Task: estimate the r2SCAN meta-GGA result for monoclinic FeRuSr₂O₆ (space group No. 12) (uniaxial strain ε = -0.5% along [100]).
Answer: maximum local spin moment 3.988 μ_B, total energy per atom referenced to zero strain 0.234 meV/atom and applied uniaxial stress (σ > 0 for tension) -1.208 GPa

Q: What does mBJ give for BaCaMnO4 (space group I4mm)?
A: The maximum local spin moment is 2.496 μ_B.

Q: What does HSE06 hybrid DFT give for orthorhombic VAg₃Se₄ (space group No. 44)?
A: The maximum local spin moment is 1.013 μ_B.

Task: estimate the r2SCAN meta-GGA result for trigonal GaCoRbF₆ (space group No. 163).
Answer: maximum local spin moment 2.692 μ_B and energy difference ΔE with respect to the P312 ordered configuration -0.032 meV/atom